Simulation summary

Within r2SCAN (VASP), Cu_Cd at the (0001) I2 stacking fault in cadmium selenide (P63mc) (charge state -1, relative to its bulk site on the lower-energy side of the polar fault) (remark: not checked against measurements; uncertain by about 0.01 eV from the potential step across the fault) is found to have a relative energy of the site with local cubic stacking 0.4 Å from the fault midplane on the cation-face side of 0.003 eV, an E_site (cubic stacking, 3.1 Å from the fault midplane toward the anion face) of 0.030 eV, a relative energy of the site with local hexagonal stacking 4.0 Å from the fault midplane on the cation-face side of -0.004 eV and a relative energy of the site with local hexagonal stacking 11.1 Å from the fault midplane on the cation-face side of 0.000 eV. Within RPBE on rescaled PBEsol geometries, the Ge impurity on the (100) surface of copper (Fm-3m) ((9 -1 1) vicinal without reconstruction, 11.4 Å wide terraces separated by steps running along [011], Ge–Ge spacing 7.6 Å parallel to the steps, with respect to Ge replacing an outermost-layer Cu atom midway between steps) (remark: not checked against measurements) is found to have a site energy E_site of an impurity substituting for a host Cu atom in the step-edge row of -0.15 eV, a substitutional site energy at a surface-layer Cu position at the step bottom of 0.15 eV, an E_site (solute adatom attached to the step, μ_Cu = E_bulk per atom) of 0.04 eV and an energy of the terrace adatom site, with the extra Cu atom at its bulk chemical potential of 0.28 eV.